Calculated properties

According to r2SCAN meta-GGA, actinium bismuth iridium oxide (Ac₂BiIrO₈) (space group P1̄, #2) has a conduction-band effective mass of 27.00 m_e.

At the r2SCAN meta-GGA level, LiAlSe2 (space group Pna21) shows a conduction-band effective mass of 0.31 m_e.

At the r2SCAN+U level, CsNiAsO₄ (space group R3̄, #148) shows a conduction-band effective mass of 0.44 m_e.

According to r2SCAN+U, tantalum molybdenum oxide (TaMoO₄) (space group Cmmm, #65) has a conduction-band effective mass of 0.77 m_e.

At the r2SCAN+rVV10 level, vanadium oxytrifluoride (space group Pc, #7) shows a conduction-band effective mass of 5.80 m_e.

According to r2SCAN+rVV10, barium tin telluride (Ba₅Sn₂Te₂) (space group Cmce, #64) has a conduction-band effective mass of 1.30 m_e.

According to r2SCAN meta-GGA, calcium silver iridium oxide (Ca₂AgIrO₆) (space group P1, #1) has a conduction-band effective mass of 2.90 m_e.

According to r2SCAN+U, chromium tin fluoride (CrSn₂F₁₁) (space group Iba2, #45) has a conduction-band effective mass of 4.20 m_e.

According to r2SCAN meta-GGA, Ge₂Ta₂O₇ (space group Cmc2₁, #36) has a conduction-band effective mass of 0.96 m_e.

According to r2SCAN+rVV10, C₅H₆OS (space group P2₁/c, #14) has a conduction-band effective mass of 4.80 m_e.

At the r2SCAN meta-GGA level, Li4PN3 (space group Cc) shows a conduction-band effective mass of 0.59 m_e.

At the r2SCAN meta-GGA level, Sr₃Ta₆Si₄O₂₆ (space group P6̄2m, #189) shows a conduction-band effective mass of 1.20 m_e.

At the r2SCAN+rVV10 level, Ba2SrBi2 (space group Ibam) shows a conduction-band effective mass of 0.19 m_e.

At the r2SCAN meta-GGA level, RbGeIO₆ (space group P312, #149) shows a conduction-band effective mass of 0.67 m_e.

According to r2SCAN meta-GGA, Na3ScNp2S6 (space group C2/m) has a conduction-band effective mass of 0.45 m_e.

At the r2SCAN+rVV10 level, CuInIBr₃ (space group P1, #1) shows a conduction-band effective mass of 0.41 m_e.